DFT results

crystal; method; density of states within about 0.4 eV of the Fermi level [states/eV per atom]
zinc-blende Sn0.5Ge0.5; AM05; 0.069